- reconstructed amorphous SiO2 with OH, recoil ejection of Si(OH) from the surface, recoil group: whole Si(OH), direction: outward normal, Si-O bonds to surface: 3, depth of group's Si below highest atom: 1.69 Å, cell: 1.45 nm², temperature: 0 K: r2SCAN (remark: not checked against measurements; a learned potential made the glass) unrelaxed removal energy of neutral Si(OH) (all atoms fixed) 15.64 eV
- AlN(0001) with a 75:25 NH2/NH3 termination of the top Al atoms, recoil ejection of NH2 from the surface, center-of-mass impulse on NH2 along the outward normal, with its N atom 0.57 Å below the highest atom and 1 N-Al bond to the substrate, cell area 1.00 nm², T = 0 K: r2SCAN+rVV10 on r2SCAN geometries (remark: not checked against measurements) unrelaxed removal energy of neutral NH2 (all atoms fixed) 4.68 eV
- (100) surface of TiN, initially bare, where 5.6 N per nm² are each replaced by 3 F, recoil ejection of F from the surface, outward normal impulse on the fluorine atom, bound to the surface via 3 titanium neighbors and recessed 2.81 Å from the highest atom, 0.71 nm² simulation cell at 0 K: PBEsol on r2SCAN geometries (remark: not checked against measurements) vertical dissociation energy for removing a neutral fluorine atom at fixed geometry 6.76 eV
- hydrogen-terminated silicon (111) surface (one H per topmost atom) after replacing 7.8 hydrogen atoms per square nanometer with iodine, recoil ejection of I from the surface, iodine at the very top of the slab, attached through 1 I–Si bond, recoiling perpendicularly outward, 0 K, 1.15 nm² cell: r2SCAN (remark: this method missed its lab check on differences between elements' cohesive energies) vertical dissociation energy for removing a neutral iodine atom at fixed geometry 2.37 eV
- rearranged form of fluorinated wurtzite ZnO(10-10), with F, recoil ejection of F from the surface, outermost F atom held by 2 F-Zn bonds to the surface, recoil direction 25° from the outward normal with random open azimuth, 1.34 nm² cell, 0 K: HSE06 on r2SCAN geometries (remark: not checked against measurements) vertical dissociation energy for removing a neutral fluorine atom at fixed geometry 5.47 eV
- fluorinated Al2O3(0001) (α phase) with 5.1 terminal and 5.1 bridging F atoms/nm², recoil ejection of AlF from the surface, kick along the outward normal to the entire AlF group with the ligands it shares with neighbours, 5 Al–O and 2 F–Al surface bonds, Al 3.24 Å beneath the top atom, cell area 1.37 nm², 0 K: RPBE on r2SCAN geometries (remark: not checked against measurements) unrelaxed removal energy of neutral AlF (all atoms fixed) 11.84 eV
- amorphous HfO2 with 6.7 OH per 100 Å², then with 1.7 OH per 100 Å² replaced by Cl, recoil ejection of Cl from the surface, outward normal impulse on the chlorine atom, bound to the surface via 2 hafnium neighbors and recessed 2.32 Å from the highest atom, 1.19 nm² simulation cell at 0 K: r2SCAN+rVV10 on r2SCAN geometries (remark: not checked against measurements; a learned potential made the glass) vertical dissociation energy for removing a neutral chlorine atom at fixed geometry 5.90 eV
- (100)-oriented Si0.5Ge0.5 (2×1 reconstruction, starting termination of one H per dimer atom, subsequent HF uptake of 4.9 nm⁻²), recoil ejection of H from the surface, T = 0 K, cell area A = 1.22 nm², outward recoil ⊥ surface, H bound to 1 surface Ge, height −0.91 Å relative to the topmost atom: r2SCAN+rVV10 on r2SCAN geometries (remark: not checked against measurements) vertical dissociation energy for removing a neutral hydrogen atom at fixed geometry 3.43 eV